DFT results

| Formula | Case | Theory | Remark | Result |
|---|---|---|---|---|
| Cl_O defect in a-In-Ga-O (In/Ga = 2/1) | at an O site originally bonded to In at 2.16 Å, In at 2.17 Å, In at 2.25 Å, In at 2.30 Å, Fermi level at the conduction band minimum, against ½Cl2 and ½O2 | DFT (r2SCAN) | a learned potential made the glass; not checked against measurements; one site in one model; may include the glass's own relaxation | formation energy in charge state +1 1.68 eV |
| CH₂NHC* on Si-terminated CoSi₂(111) | - | r2SCAN+rVV10//rev-vdW-DF2 | the same calculation in rev-vdW-DF2 missed its lab check | reaction energy to form it from the gases CH₄, NH₃ and H₂ 2.91 eV |
| cyclo[CCCHCHCH] adsorbed on Sc/Si-terminated ScSi(010) (axes c < a < b) | - | optB88-vdW//rev-vdW-DF2 | the same calculation in rev-vdW-DF2 missed its lab check | E_form using CH₄ gas and H₂ gas as references 5.22 eV |
| interstitial O₂ molecule in a-InGaZnO of composition In:Ga:Zn = 2:1:2 | mean over sites beside voids, Fermi level at the conduction band minimum, against O2 gas | hybrid DFT (HSE06) | a learned potential made the glass; not checked against measurements, and a related check on crystals missed; without dispersion | formation energy in charge state 0 1.20 eV; formation energy in charge state -1 0.60 eV; formation energy in charge state -2 0.35 eV |
| interstitial O₂ molecule in a-InGaZnO of composition In:Ga:Zn = 1:1:2 | at a site beside a void where it rests at charge 0 as a triplet O2 molecule, with O bonded to no metal, and O bonded to Zn at 2.36 Å, Zn at 2.44 Å, Fermi level at the conduction band minimum, against O2 gas | DFT (r2SCAN) | a learned potential made the glass; not checked against measurements, and a related check on crystals missed; without dispersion; one site in one model | formation energy in charge state 0 1.28 eV; formation energy in charge state -1 0.90 eV; formation energy in charge state -2 0.39 eV |
| Ru(0001) with adsorbed Ru(C₂H₅)F₄ | - | optB88-vdW//rev-vdW-DF2 | the same calculation in rev-vdW-DF2 missed its lab check | ΔE_form (ref. Ru(s), CH₄(g), HF(g), H₂(g)) 0.48 eV |
| Al(C₂H₅)(2,4-pentanedionate) on Al₃Sc(111) with Al/Sc termination | acac: acetylacetonate | RPBE//rev-vdW-DF2 | the same calculation in rev-vdW-DF2 missed its lab check | ΔE_form (ref. Al(s), CH₄(g), H₂O(g), H₂(g)) 6.55 eV |
| cyclic C(CH₂CH₃)CH₂CH₂CH₂CHCH adsorbed on the Mo(321) surface | - | rev-vdW-DF2 | this method missed its lab check | E_form using CH₄ gas and H₂ gas as references 4.35 eV |
| interstitial O in amorphous Ga-Zn-O with an Ga/Zn atomic ratio of 1/1 | at a site where it rests at charge 0 as a peroxide ion, with O bonded to Ga at 1.98 Å, Zn at 2.15 Å, and O bonded to Ga at 1.92 Å, Zn at 1.98 Å, Zn at 2.15 Å, Fermi level at the conduction band minimum, against ½O2 | HISS | a learned potential made the glass; not checked against measurements, and a related check on crystals missed; a single hole may be bound too weakly; one site in one model | formation energy in charge state -1 0.00 eV |
| SiOH adsorbed on the Si-terminated (112) surface of tetragonal MoSi₂ | - | optB88-vdW//rev-vdW-DF2 | the same calculation in rev-vdW-DF2 missed its lab check; the surface itself rearranges | reaction energy to form it from the gases H₂O, SiH₄ and H₂ -0.85 eV |
| N on O's site in amorphous In-Ga-Zn oxide (In:Ga:Zn = 3:1:1) | at an O site originally bonded to In at 2.12 Å, In at 2.24 Å, In at 2.34 Å, In at 2.37 Å, Fermi level at the conduction band minimum, against ½N2 and ½O2 | HSE06 (relaxed in HSE06) | a learned potential made the glass; not checked against measurements, and a related check on crystals missed; one site in one model; includes a lasting rearrangement of the glass | formation energy in charge state +1 4.81 eV |
| AlH₃I* on Al-terminated Al₃Ti(110) | - | optB88-vdW//rev-vdW-DF2 | the same calculation in rev-vdW-DF2 missed its lab check; some starts fell apart, so it may be short-lived | formation energy, ΔE_form, using solid Al, HI gas and H₂ gas as references -2.28 eV |
| IrF adsorbed on F-precovered Ir(211) with 5.5 F atoms per nm² | 1.09 nm² cell | rev-vdW-DF2 | this method missed its lab check on clean surfaces | formation energy, ΔE_form, using solid Ir, HF gas and H₂ gas as references 0.55 eV; E_ads − E_ads(clean surface), positive if weaker 0.79 eV |
| Ti(C₂H₄)Cl₃ adsorbed on Al-terminated γ-TiAl(110) | - | RPBE//rev-vdW-DF2 | the same calculation in rev-vdW-DF2 missed its lab check | ΔE_form (ref. Ti(s), CH₄(g), HCl(g), H₂(g)) -2.25 eV |
| PF₂* on Si-terminated Mo₅Si₃(110) | - | RPBE//rev-vdW-DF2 | the same calculation in rev-vdW-DF2 missed its lab check | reaction energy to form it from the gases HF, PH₃ and H₂ -1.74 eV |
| Al(Me-amd) adsorbed on Al/Rh-terminated RhAl(110) | Me-amd: N,N'-dimethylacetamidinate | RPBE//rev-vdW-DF2 | the same calculation in rev-vdW-DF2 missed its lab check | ΔE_form (ref. Al(s), CH₄(g), NH₃(g), H₂(g)) 3.12 eV |